DFT results

| formula | symmetry | system | method | a-axis length [Å] | unit cell dimension c [Å] | doped-site bond distance d<sub>avg</sub>, averaged over the 3 nearest neighbours [Å] | atomic volume change ΔΩ/Ω<sub>0</sub> [%] |
|---|---|---|---|---|---|---|---|
| trigonal Mo1 S8 Ta2 W1 | P3m1 | Se<sub>S</sub> defect (site 6 of 8), site fraction 1/32 | r2SCAN+D3(BJ) | 3.250 | 24.61 | 2.539 | 0.381 |